Simulation summary

| compound | symmetry | theory | result |
|---|---|---|---|
| UPtSb | Imm2 | DFT-PBE | mean atomic volume 22.9 A^3/atom |
| orthorhombic Y4Pt3Zn | Imm2, No. 44 | DFT-r2SCAN | theoretical band gap E_g 0.00 eV |
| orthorhombic Eu2Co3RuP4 | C222, No. 21 | DFT-r2SCAN | net magnetization 1.51 μ_B/atom |
| trigonal NpOsPt | P3m1, No. 156 | DFT-PBE | theoretical band gap E_g 0.00 eV |
| trigonal LiZrNF2 | P3m1, No. 156 | rev-vdW-DF2 | net magnetization 0.00 μ_B/atom |
| tetragonal CuZnPS4 | I-4, No. 82 | DFT-HSE06 | theoretical minimum vertical gap between the valence and conduction bands 3.16 eV |
| orthorhombic AcSCl | Pnma, No. 62 | DFT-r2SCAN | ρ_calc 5.94 g/cm3; E_hull (compound itself excluded from the hull) 8 meV per atom; cohesive energy 5.28 eV atom⁻¹ |
| triclinic PdSe2Br6 | P-1, No. 2 | DFT-HSE06 | theoretical minimum vertical gap between the valence and conduction bands 2.42 eV |